Simulation summary

HSE06 on r2SCAN geometries predicts that In_Si at a 30° Si-core Shockley partial on the (0001) basal plane of SiC (silicon carbide) (P6_3mc) (4H polytype, Burgers vector 1/3⟨1-100⟩, line along ⟨11-20⟩, glide plane (0001), core structure: glide set, with its core atoms paired along the line, one defect per 12.3 Å of line) (remark: the same calculation in r2SCAN missed its lab check in Si) has a dislocation binding energy of the defect with charge -1, positive if attractive of 0.74 eV. DFT (r2SCAN) gives interstitial Cl at the Lomer edge dislocation in Si (Fd-3m) (Burgers vector 1/2⟨110⟩, line along ⟨110⟩, glide plane (001), core structure: 5/7 ring, one defect per 15.4 Å of line) (remark: this method missed its lab check; the crystal between the cell's cores is strongly sheared) a segregation energy to the dislocation with E_F at VBM + 0.21 eV, sign chosen so that positive means attraction of 2.63 eV and a segregation energy to the dislocation with E_F at VBM + 0.54 eV, sign chosen so that positive means attraction of 2.63 eV.